Computed values

1. GaAl5As6 in Pmm2, Ge substituting for As (site 3 of 4), 1 in 24: r2SCAN meta-GGA calculated largest gap near E_F 1.506 eV, calculated HOMO-LUMO energy gap ΔE_HL 0.000 eV
2. ordered InSe0.75S0.25 in P3m1, Pb_In (site 4 of 4), biaxial ε_∥ = +1% on (0001), 25% Pb: r2SCAN meta-GGA (remark: doubtful) net magnetic moment of the simulation cell (spin only) 0.192 Bohr magnetons, largest atomic spin magnetic moment 0.028 Bohr magnetons
3. (001) CoPdSi2 surface in P21, 13.8 Å slab: DFT-LDA calculated band-gap energy 0.0 eV
4. (11-20) β-potassium bismuth disulfide surface, 10.4 Å slab: GGA-PBEsol electron affinity 3.2 eV